Within r2SCAN-D4/SMD//B3LYP-D4, Al–O bond cleavage in AlF2(H2O)-OAl(OH)2(H2O) (a cluster model of Al2O3) by HF2⁻ in aqueous solution (3 additional explicit waters, etchant concentration 1 mol/L, via initial coordination of the entering group to the metal) (remark: this method missed its lab check; the metal has fewer neighbors than in many solids, so may react far more easily than its film; the metal may hold too few waters; ωB97M-V's barriers on metals are below measured ones; forms with a further bridge, which can be much lower, were left out) is found to have a Gibbs energy barrier at 25 °C (largest rise from the reactants or any minimum reached first) of 28.1 kJ/mol and a log10 of the Eyring rate per bond in s⁻¹ (25 °C, 1 mol/L of etchant) of 7.9.

V_Os⁰ in Os [P63/mmc] was studied in r2SCAN+rVV10 on rescaled r2SCAN geometries (remark: not checked against measurements), where its formation energy equals 3.5 eV.

Intact adsorbed InMe3 on Si(100)-(2×1) with every dimer capped by one OH and one H, the OH groups aligned on one side of the row (at a coverage of 0.85/nm²) was studied in r2SCAN on r2SCAN+rVV10 geometries, where its shift of the vacuum level by the adsorbate (relative to the adsorbate-free surface) equals 0.33 eV.

Within rev-vdW-DF2, an adlayer of CH2CHCH2 on Si-terminated PtSi(011) (axes b < a < c) (1.58 nm² cell) (remark: not checked against measurements; the surface itself rearranges) is found to have a mean formation energy per adsorbate (7.6 per nm², against CH4(g) and H2(g)) of 2.92 eV.

Within B2GP-PLYP-D3(BJ)//ωB97X-D3(BJ), the electron-induced cleavage of a free GaCl(OH) molecule into neutral GaCl, the OH⁺ fragment ion and 2 outgoing electrons (remark: not checked against measurements) is found to have a thermochemical threshold energy at 0 K of 15.00 eV.

Within RPBE ΔSCF on r2SCAN+rVV10 geometries, a C atom (bonded to N and 2 C) of intact adsorbed aniline on clean (010)-oriented NiSi surface (Pnma convention, b shorter than a and c) (at a coverage of 0.89/nm²) (remark: its lab check passed, but had no case like this; the thin slab distorts; the surface is metastable, as it has a lower form) is found to have a core-level C 1s binding energy (from the Fermi level, calibrated to one measured line) of 285.52 eV.

Within r2SCAN meta-GGA, an O atom (bonded to 3 In and 1 Zn; 2.56 Å from the defect) (the lower in coupling of 2 such) at interstitial H (charge -1; as H on metal; nearest metals In at 1.9 Å, In at 1.9 Å, In at 2.5 Å, In at 2.8 Å and Zn at 3.3 Å) in amorphous mixed oxide of indium, gallium and zinc in the atomic proportions 5:1:3 (remark: such values missed their lab check; a learned potential made the glass; usually not the lowest form at this charge) is found to have a quadrupole coupling C_Q of ¹⁷O of 1.28 MHz and a field-gradient asymmetry η of 0.56.

Within r2SCAN+rVV10, one Zr atom on a suspended graphene membrane with two adjacent carbon atoms missing (remark: not checked against measurements; leaving the opening costs more) is found to have a barrier to pass through the sheet from where it lands of 2.36 eV.

ZrO2, tetragonal, S.G. P42/nmc, cation sites 3.12% Mg and 3.12% Mo (fully relaxed Zr30MgMoO64 supercell, one special quasi-random structure) was studied in r2SCAN meta-GGA (remark: the same calculation in r2SCAN+rVV10 missed its lab check), where its mean static permittivity (at fixed strain) equals 49.3, its lowest principal static permittivity (at fixed strain) equals 19.4, its middle principal static permittivity (at fixed strain) equals 61.9 and its highest principal static permittivity (at fixed strain) equals 66.7.

an O vacancy near the interface of amorphous Al2O3 on amorphous InGa3Zn2O8 (0.3 Å into the amorphous InGa3Zn2O8 from interface 1, total charge 0, reaction: the O vacancy + H2 → 2 H on its cations) was studied in r2SCAN + transition-state theory with a kT/h prefactor (remark: one path at one site in one model; not checked against measurements), where its log10 of the zero-point-corrected forward rate per second (at 125 °C) equals -3.8 and its log10 of the zero-point-corrected forward rate per second (at 400 °C) equals 3.3.

Decohesion between adjacent (110) planes in Fe [Im-3m] (cleaved between atomic layers spaced 1.97 Å apart) was studied in DFT (PBEsol), where its density of broken bonds equals 72.8 per nm² and its longitudinal elastic stiffness along the plane's normal equals 386 GPa.

Within HISS, interstitial H near the interface of amorphous Al2O3 on amorphous InGaZn4O7 (4.5 Å into the amorphous Al2O3 from interface 1, bonded to 1 O at charge +1, bonded to 2 Al at charge -1) (remark: one site in one model; the same calculation in HSE06 missed its lab check) is found to have an effective correlation energy U (charge 0) of -3.62 eV.